[r2SCAN] AgAuSe in C2/m: formation energy from the elements = -0.12 eV atom⁻¹
[r2SCAN] iridium germanide Ir2Ge5 in C2/c, (10-1) face: surface energy σ = 0.92 J/m²
[r2SCAN] CdBeS2 in I-42d: net magnetization = 0.00 Bohr magnetons per atom
[r2SCAN] Rh2Ir2Si3As in P21/c: bulk modulus B = 207 GPa
[r²SCAN+rVV10] tungsten molybdenum telluride WMo2Te6 in Pmn21: crystallographic density D_x = 8.04 g cm⁻³, formation energy with respect to competing phases = 9 meV atom⁻¹, atomisation energy per atom = 4.17 eV atom⁻¹, total density of states (TDOS) at E_F = 0.17 per eV per atom
[r2SCAN] nickel tantalum sulfide NiTa24S49 in Cm: crystallographic density D_x = 6.42 g cm⁻³, formation energy with respect to competing phases = 11 meV atom⁻¹, atomisation energy per atom = 5.77 eV atom⁻¹, total density of states (TDOS) at E_F = 0.20 per eV per atom
[an optimally tuned hybrid (PBE-based, with a spin-orbit correction)] Ba2ThZrO6 in P21/c: computed lowest direct band gap minus fundamental band gap from the optimally tuned hybrid = 0.03 eV
[r2SCAN] titanium nitride Ti4N5 in P-4m2: computed electronic band gap = 0.00 eV
[r2SCAN] Y6Co2Zn in Immm: crystallographic density D_x = 5.32 g cm⁻³, formation energy with respect to competing phases = 20 meV atom⁻¹, atomisation energy per atom = 4.08 eV atom⁻¹, total density of states (TDOS) at E_F = 0.78 per eV per atom
[r2SCAN] La11Cr4ThN20 in C2: net magnetization = 0.00 Bohr magnetons per atom
[r²SCAN+rVV10] NaHf8Cu4Si8As4Te2Se2Cl in P4/nmm: crystallographic density D_x = 8.31 g cm⁻³, formation energy with respect to competing phases = 13 meV atom⁻¹, atomisation energy per atom = 5.30 eV atom⁻¹, total density of states (TDOS) at E_F = 0.15 per eV per atom
[r²SCAN+rVV10] indium tin selenide In4SnSe4 in I-4: formation energy from the elements = -0.52 eV atom⁻¹